- LaScGa2O6 [I-42m]: HSE06 hybrid DFT computed E_g (direct) 4.754 eV